DFT results

crystal & system & method & remark & C_Q (e²qQ/h) of ²H [MHz] & asymmetry parameter of the nuclear quadrupole interaction \\
\hline
InGaZnO4 in the amorphous phase & H atom (of a hydroxyl; nearest O at 0.981 and 1.80 Å; its O has Ga at 2.02 Å (which has 6 O), In at 2.23 Å (5 O), In at 2.48 Å (5 O)) at interstitial H (charge +1; as a hydroxyl; nearest metals In at 2.3 Å, Ga at 2.4 Å, In at 2.5 Å, Ga at 2.6 Å and Ga at 2.9 Å) & HSE06 on r2SCAN geometries & such values missed their lab check, which had only other elements; a learned potential made the glass & 0.243 & 0.03 \\